Task: estimate the PBE0@PBE result for a freestanding sheet of CdSbSe3.
Answer: computed maximum gap around the Fermi energy 2.494 eV and computed ε(lowest unoccupied) − ε(highest occupied) 2.494 eV